Computed values

[AM05+SOC] B2 RuTa, 1.5 GPa: calculated electronic band gap = 0.0 eV
[PET-OMat-S (machine-learned potential)] Cu2PdK2Cl8 [#12]: cell volume per atom = 26 Å³ per atom
[rev-vdW-DF2] CdI2-type VTe2, (0001) in-plane biaxial strain of -3%: a-axis lattice constant = 3.508 Å, unit cell dimension c = 6.890 Å, calculated density = 6.922 g cm⁻³, mean nearest-neighbour (NN) spacing = 2.679 Å, shortest Te–neighbor distance in the first coordination shell = 2.679 Å, longest Te–neighbour distance in the first coordination sphere = 2.679 Å; vs experiment: unstrained VTe2 (CdI2 type, P-3m1): a = 3.689, c = 6.405 Å
[CHGNet 0.3.0 (machine-learned potential)] Ni2LaGe [#63], (001) in-plane biaxial strain of +0.8%: strain energy = 0.525 meV per atom, mean biaxial stress (tension positive) = 0.580 GPa
[DFT (PBEsol)] InTi3O [#63], 3 GPa: electronic DOS in a window of about ±0.2 eV centered on the Fermi energy = 0.589 states/eV per atom
[MS0] y-Y2Si2O7, sheared by +6.75% between the [001] and [010] axes: calculated electronic band gap = 5.9 eV
[r2SCAN meta-GGA] Ni6Fe5Ge [#12]: magnetic moment per atom = 1.5 μB per atom
[HSE06+D3] Ga7InTe2Se6 [#156], (0001) in-plane biaxial strain of +1.6%: a-axis lattice constant = 3.928 Å, unit cell dimension c = 33.41 Å, calculated density = 4.953 g cm⁻³, mean nearest-neighbour (NN) spacing = 2.519 Å, shortest Ga–neighbor distance in the first coordination shell = 2.449 Å, longest Ga–neighbour distance in the first coordination sphere = 2.623 Å